| compound | symmetry | case | method | remark | result |
|---|---|---|---|---|---|
| gas-phase reaction WCl5(NH2) → WCl5 + NH2 | - | - | a collision-limit estimate on r²SCAN-D4//PBE0-D3(BJ) | not checked against measurements; spin-orbit coupling is treated only roughly | upper bound on log10(k∞/s⁻¹) at 200 °C -7.0; upper bound on log10(k∞/s⁻¹) at 300 °C -2.6; upper bound on log10(k∞/s⁻¹) at 400 °C 0.5 |
| single gas-phase pair of neutral Na and Sn atoms | - | head-on approach along the lowest potential curve found, at the stated c.m. energy | scalar-relativistic Hartree-Fock | not checked against measurements | r_min at 1000 eV 0.511 Å; r_min at 3000 eV 0.3413 Å |
| HfZrO4 | P-1 | N on O's site, an ordered alloy, on the 2i site with 1 Hf + 2 Zr + 1 O neighbours at a mean 2.20 Å | DD-RSH-CAM | this method missed its lab check on levels | free-to-bound emission linewidth at 300 K (electron capture in charge state 0) 0.68 eV |
| gas-phase reaction Zr(OMe)4(PMe3) → Zr(OMe)4 + PMe3 | - | - | r²SCAN-D4//PBE0-D3(BJ) | not checked against measurements | bond dissociation enthalpy (BDE) at 298 K 45.2 kJ mol⁻¹ |